Calculated properties

We ran r2SCAN on C_Si at the coherent C54-TiSi<sub>2</sub>(001)/O-terminated SiO<sub>2</sub>(0001) (α-quartz) interface (on Si site 1.1 Å from the interface plane, solute coverage 1 atom/0.59 nm², coincidence of 1:1 surface cells, twist angle 0.1°, in-plane strain in SiO<sub>2</sub> of -2.9% and -3.4%, axes ordered a < b < c) (remark: not checked against measurements; an idealized interface, with no sites tried inside the SiO2; the solute relaxes over 1 Å off that site) and found that its segregation energy from its most stable form, off the lattice sites beside an empty Si site, in bulk TiSi2 (negative if bound) is -1.46 eV.
When the non-polar Pbcn phase of HfO<sub>2</sub> with 3.12% of the cations replaced by Ca and 3.12% by Mo (fully relaxed Hf<sub>30</sub>CaMoO<sub>64</sub> supercell, one special quasi-random structure) is calculated with r2SCAN+rVV10, the mean net Bader charge of Ca is 1.59 e, the mean net Bader charge of Hf is 2.73 e, the mean net Bader charge of Mo is 2.90 e and the mean net Bader charge of O is -1.35 e.
We ran r2SCAN on a free-standing wire, 1.97 nm across and running along [111], of cubic elemental tantalum (Ta) in Im-3m (48 atoms per unit cell) (remark: not checked against measurements) and found that its E − E<sub>bulk</sub> per atom at 0 K is 0.615 eV/atom and its excess energy per unit nominal surface area at 0 K is 2.67 J m-2.
We ran r2SCAN on F on O's site in amorphous In-Zn oxide (In:Zn = 1:1) (remark: a learned potential made the glass; not checked against measurements; a lower hop is often missed; one hop doesn't show how mobile it is; the sites that gave a value needn't be typical) and found that its std. dev. over sites of the minimum single-hop F migration energy, charge state +1 is 0.67 eV.